First-principles data

Task: estimate the r2SCAN+rVV10 result for wurtzite GaN with Be on 8.33% of the cation sites and Hf on 8.33% of the cation sites (stress-free, one quasi-random Ga40Be4Hf4N48 cell).
Answer: N effective coordination number 4.0 and mean N bond length 1.942 Å

Q: What does r2SCAN+rVV10 give for zinc blende GaN with Li on 8.33% of the cation sites and Si on 16.7% of the cation sites (stress-free, one quasi-random Ga36Si8Li4N48 cell)?
A: The N effective coordination number is 3.7 and the mean N bond length is 1.895 Å.

Task: estimate the r2SCAN+rVV10 result for sphalerite-type AlN with Li and Hf occupying 4.17% and 8.33% of the cation sublattice, respectively (zero stress, one Al42Hf4Li2N48 special quasirandom structure (SQS)).
Answer: N effective coordination number 3.9 and mean N bond length 1.908 Å

Task: estimate the r2SCAN+rVV10 result for Be+Sn co-substituted rocksalt GaN (cation-site fractions: 4.17% Be, 4.17% Sn) (zero stress, one Ga44Be2Sn2N48 special quasirandom structure (SQS)).
Answer: N effective coordination number 5.6 and mean N bond length 2.087 Å